We ran GGA-PBE on ordered Hf0.75Ti0.25Si2 in C222 and found that its average volume per atom is 15.7 Å³/atom.
When TiRuIrAl in P4mm is calculated with GGA-PBEsol, the elastic stiffness constant C33 is 434.7 GPa, the elastic stiffness constant C44 is 121.9 GPa, the Poisson's ratio from the Hill-averaged bulk and shear moduli is 0.292, the aggregate compressional wave velocity VP is 5.951 km s⁻¹, the aggregate shear-wave velocity VS is 3.223 km s⁻¹ and the Debye temperature (elastic) is 446.4 K.
We ran GGA-PBEsol on the (100) surface of NaAlGe in P4/nmm (8.4 Å film) and found that its computed E_gap is 0.00 eV.
When a sheet of α-SnO in P4/nmm (2 layers) is calculated with LDA, the valence band maximum below the vacuum level is 4.56 eV. Experimentally, SnO (P4/nmm) has an ionisation energy of 4.65 eV (film, p-type, measured in air, photoelectron spectroscopy in air).